Simulation summary

When Cs2GeF6 [Fm-3m] is calculated with DFT-r2SCAN, the formation energy per atom is -3.02 eV per atom. When BaMg9Cd2 [No. 141] is calculated with DFT-r2SCAN, the cell volume per atom is 25.0 Å³/atom. When Hf6RuSb2 [P-62m] is calculated with DFT-r2SCAN, the theoretical density is 12.45 g cm⁻³, the energy above the convex hull of competing phases is 15 meV/atom, the atomization energy per atom is 6.05 eV per atom and the DOS(E_F) is 0.64 per eV per atom. We ran r²SCAN+rVV10 on Cs2MnSnTe4 [No. 70] and found that its formation energy per atom is -0.82 eV per atom. We ran r²SCAN+rVV10 on K2TlGdI6 [No. 5] (remark: the magnetic order is undecided) and found that its maximum local moment m_max is 7.01 Bohr magnetons, its μ_0M is 0.18 T and its energy of the lowest non-ferromagnetic order relative to the ferromagnetic state is 0.0 meV per magnetic atom. We ran DFT-r2SCAN on BaOsSi [No. 129] and found that its bulk modulus is 25 GPa. We ran r²SCAN+rVV10 on the (130) surface of Hf2ZnN [Cmcm] and found that its surface formation energy is 2.23 J m⁻². When LiBa4CuO4(CO3)2 [No. 121] (wavelength: 170, thickness: 2000, diameter: 50, bias: 3, gap: HSE06, bands: semilocal) is calculated with AMSET (on r²SCAN's bands), the μ_e in the photodiode is 2.6 cm²/Vs and the photodiode hole mobility μ_h is 1.9 cm²/Vs. We ran r²SCAN+rVV10 on a (110)-oriented ZnSiAsP surface [No. 9] and found that its surface formation energy is 1.10 J m⁻². When DyOF [R-3m] is calculated with HSE06+D3 (remark: 4f levels left out), the theoretical minimum direct energy gap is 6.70 eV. When the (100) surface of AuSbAs [P213] is calculated with DFT-r2SCAN, the surface formation energy is 0.41 J m⁻². We ran r²SCAN, harmonic on monoclinic Sr2SiO4 and found that its lowest zone-center optical phonon frequency from r2SCAN (imaginary modes shown as negative) is 71 1/cm, its highest q = 0 phonon frequency from the analytic part of the r2SCAN dynamical matrix is 970 1/cm, its minimum r2SCAN phonon frequency at cell-doubling zone-boundary points (negative if imaginary) is 44 1/cm, its largest imaginary phonon frequency (r2SCAN, given as negative, 0 if none) is 0 1/cm, its maximum phonon energy ħω_max (r²SCAN) is 1025 1/cm and its avg. phonon freq. (DFT, r2SCAN) is 374 1/cm.